Calculated properties

| formula | space group | system | functional | average DOS within approximately ±0.4 eV of the Fermi level [states/eV per atom] |
|---|---|---|---|---|
| InCu4 | C2/c, monoclinic | - | HSE | 0.232 |
| CsCl-type InRh | Pm-3m, cubic | Al_In defect, 1 in 16 | DFT-LDA | 0.516 |
| BiPd2Sr | R-3m, rhombohedral | Pd_i (q = 0) defect, 32-atom cell | r2SCAN+SOC | 0.446 |
| Ni3B2 | C2/m, monoclinic | - | r²SCAN | 0.430 |
| Ba2CaPd3Bi4 | P-4m2 | neutral Ba vacancy, 30-atom cell | GGA-PBEsol | 0.507 |
| Zn5Co2La | Immm, orthorhombic | V_La (q = 0) defect, 32-atom cell | HSE | 0.436 |
| TiCu3S4 | I-42m | neutral S vacancy, 32-atom cell | GGA-PBEsol | 0.545 |
| AgNi2Ti2 | P4/mbm, tetragonal | Zr_Ti defect, 1 in 12 | DFT-LDA | 0.890 |